DFT results

* 36H-silicon carbide in P3m1, (0001) in-plane biaxial strain of -2.25%: MEAM (force field) energy relative to the unstrained cell 18.87 meV/atom, mean in-plane stress, positive in tension -13.08 GPa
* Te3 Y8 in C2/m, (100) in-plane biaxial strain of +1%: PET-OMAD-S (machine-learned potential) energy relative to the unstrained cell 1.732 meV/atom, mean in-plane stress, positive in tension 0.948 GPa
* Ga3 In5 S1 Se7 in P3m1, +2.4% biaxial (0001) strain at constant perpendicular cell length: MACE-MPA-0+D3(BJ) (machine-learned potential) energy relative to the unstrained cell 9.586 meV/atom, mean in-plane stress, positive in tension 2.171 GPa
* Ba3BiAs4 in Immm, +1.5% uniaxial strain along [001]: HISS energy relative to the unstrained cell 1.183 meV/atom, uniaxial stress, positive in tension 0.764 GPa
* cubic titanium disulfide in Fd-3m, [001]–[110] shear strain: +2.25%: DFT-r2SCAN energy relative to the unstrained cell 1.256 meV/atom, shear stress 0.951 GPa
* Hf2 Ir3 Ni3 in Pmmm, (010) in-plane biaxial strain of -0.75%: MACE-MPA-0 (machine-learned potential) energy relative to the unstrained cell 1.798 meV/atom, mean in-plane stress, positive in tension -2.700 GPa
* Ge3 Si1 in P3m1, (0001) in-plane biaxial strain of -1.5%: PET-MAD-S 1.6 (machine-learned potential) energy relative to the unstrained cell 5.255 meV/atom, mean in-plane stress, positive in tension -2.632 GPa
* As2 Ba1 O8 Ti1 in P-3, (0001) in-plane biaxial strain of +1.5%: DFT-r2SCAN energy relative to the unstrained cell 1.132 meV/atom, mean in-plane stress, positive in tension 1.031 GPa
* Pb3SnSe3Te in Amm2, -2% biaxial strain in the (001) plane: GFN1-xTB (tight binding) energy relative to the unstrained cell 11.28 meV/atom, mean in-plane stress, positive in tension -3.353 GPa
* As2 Ba4 N1 P1 Zn2 in Pm, (001) in-plane biaxial strain of -1%: DFT-r2SCAN energy relative to the unstrained cell 1.394 meV/atom, mean in-plane stress, positive in tension -0.732 GPa
* Ag1 Cd1 Cu1 Si1 Te4 in I-4, +1.6% biaxial (001) strain at constant perpendicular cell length: DFT (LDA) energy relative to the unstrained cell 5.296 meV/atom, mean in-plane stress, positive in tension 1.859 GPa
* Cu1 N2 P1 in I-42d, (100) in-plane biaxial strain of +1.6%: vdW-DF-cx energy relative to the unstrained cell 4.598 meV/atom, mean in-plane stress, positive in tension 4.663 GPa
* zinc-blende mercury selenide in F-43m, [001]–[110] shear strain: +4.5%: Stillinger-Weber (force field) energy relative to the unstrained cell 4.095 meV/atom, shear stress 0.978 GPa
* As1 F5 Fr2 O1 in I4mm, under uniaxial strain of -1.6% in the [110] direction: r²SCAN+D4 energy relative to the unstrained cell 0.276 meV/atom, uniaxial stress, positive in tension -0.241 GPa
* As2 Cs1 O7 V1 in C2, (010) in-plane biaxial strain of +1.5%: PET-OMat-S (machine-learned potential) energy relative to the unstrained cell 1.430 meV/atom, mean in-plane stress, positive in tension 0.749 GPa
* Au1 In2 in Pnma, (001) in-plane biaxial strain of -3%: DFT-PBEsol (remark: doubtful) energy relative to the unstrained cell 11.94 meV/atom